Simulation summary

| compound | space group | case | theory | remark | result |
|---|---|---|---|---|---|
| HfZrO4 | Pc | W on Hf's site next to interstitial H, net spin 1 μB at charge -2 and 0 μB at charge -3, in a metastable form at charge -2 | HISS | the host also self-traps holes; such values missed their lab check | vertical photoluminescence energy for hole capture at charge -3 4.57 eV |
| GaSb | F-43m | interstitial H at the Ga core of the 90° Shockley partial, Burgers vector 1/6⟨112⟩, line along ⟨110⟩, glide plane (111), core structure: glide set, with the double-period reconstruction, one defect per 17.3 Å of line | DFT (r2SCAN) | - | nearest-neighbor distance of H in bulk, q = +1 1.77 Å; Löwdin charge of H in the bulk, charge state +1 -0.09 e |
| bare Ta(110) | - | C atom (bonded to 3 H and C; one of 2 alike) of intact adsorbed acetylacetone (enol), coverage 0.81 per nm² | r2SCAN ΔSCF on r2SCAN+rVV10 geometries | its lab check passed, but had no case like this | E_B(C 1s) (E_F = 0, calibrated to one experimental line) 284.97 eV |
| monoclinic HfO₂ | P2₁/c | manganese incorporated on the hafnium sublattice, -2 charge state with 5 unpaired e⁻ | DFT-PBEsol | - | Mn–O distance (7th nearest O atom) 2.40 Å; k_stretch(Mn–O) for the 7th nearest O -0.5 eV/Å² |
| HCOOH* → COOH* + H* on Mo(321) already carrying 3.0 × 10¹⁴ (CH₃)₃CN/cm² | - | lateral cell area: 1.67 nm² | harmonic transition-state theory on rev-vdW-DF2 | this method missed its lab check on clean surfaces' barriers; the layer rearranges into a lower form than its reference; the layer has a lower arrangement that the search missed; counts from the reactant's rearranged layer; the search may have missed a lower arrangement of the layer | log10 k_fwd (s⁻¹) at 200 °C 12.6; log10 k_fwd (s⁻¹) at 300 °C 12.7; log10 k_fwd (s⁻¹) at 400 °C 12.8; common logarithm of the rate constant of the back reaction in s⁻¹ per site, at 300 °C and unit coverages 4.8 |
| gaseous WF4(OH) | - | name: tetrafluoro(hydroxo)tungsten | G0W0@ωB97X-D3(BJ)//ωB97X-D3(BJ) | not checked against measurements | vertical ionization energy from occupied level 19 (counted from the HOMO, degenerate levels as one) 37.9 eV |
| two-HF pathway for Si–O cleavage in the Si(OSiH₃)(OH)₂-OH model of SiO₂ in aqueous solution | - | 3 extra explicit H2O, [preassociated etchant] = 1 M, associative mechanism | PBE0-D3(BJ)/SMD//B3LYP-D4 | this method missed its lab check; the change with temperature is unreliable | log10 k (Eyring, per bond, k in s⁻¹, 80 °C, 1 M preassociated etchant) 2.1 |
| dissociation of adsorbed O₂ into 2 adsorbed O on Ir(211) precovered with 1.6 hexafluoroacetylacetonate per nm² | - | 1.82 nm² cell, hfac: hexafluoroacetylacetonate | optB88-vdW//rev-vdW-DF2 | the same calculation in rev-vdW-DF2 missed its lab check on clean surfaces' barriers; any barrier to entering the layer is left out | TS energy vs. gas-phase reactant -2.73 eV |
| 4H-SiC | - | interstitial tantalum atom, 4H polytype, charge +2, spin 1/2, about Cs symmetry, nucleus: C with 4 Si at 1.86 to 2.06 Å and 1 Ta at 2.19 Å, 2.19 Å from the atom with the most spin, mean of 2 alike | hybrid DFT (HSE06) | - | isotropic ¹³C hyperfine coupling constant 0.54 MHz; dipolar part of the ¹³C hyperfine interaction, (A∥ − A_iso)/2 5.30 MHz; site spin magnetisation (Voronoi-cell integration) 0.060 electrons; local s-channel spin population (PAW-sphere projection) 0.001 electrons; l = 1 component of the spin population in the atom's PAW sphere 0.026 electrons |
| bilayer of α-In2Se3-type In2S3 (fourfold side down) on α-In2Se3-type In2S3 (fourfold side up) in AcBbA AbBcA stacking | - | compressive normal stress of 2 GPa across the layers, letters run bottom to top, capital letters denote anions | HSE06-D3(BJ) on r2SCAN+rVV10 geometries | not checked against measurements; a layer's own planes slip at some shifts, so it may keep its form only by symmetry; sensitive to the layer spacing, which this method didn't relax | energy (enthalpy) relative to AcBbA BcCaB stacking 246.08 meV per unit cell |
| hydroxylated w-ZnO(101̄0) (3.0 terminal OH, 3.0 bridging OH and 3.0 H₂O per nm²) | - | reaction O-H* + SiH(NMe2)3 → O-SiH(NMe2)2* + HNMe2 (first ligand exchange), lateral cell area of 1.34 nm² | RPBE//r2SCAN+rVV10 | r2SCAN+rVV10 missed its lab check on barriers; a higher saddle may lie on the way; a lower path may exist; the path ends above the lowest product, and the step's own rise may be far lower | maximum uphill energy along the full pathway through desorption, from any state to any later one 1.91 eV |
| zinc blende AlP | F4̄3m | barium incorporated on the aluminum sublattice | r2SCAN with HSE06 band edges | this method missed its lab check on levels | zero-phonon line (ZPL) for hole capture at q = -1 1.42 eV; Franck–Condon shift for hole capture at charge -1 0.29 eV; mean phonon energy of the q → q + 1 hole-capture transition with q = -1 36 meV; lower bound on the Huang–Rhys factor S for hole capture in charge state -1 8.1; classical NMP hole-capture barrier (initial charge state -1) 1.11 eV; emission linewidth at 300 K for hole capture by the -1 charge state 0.31 eV |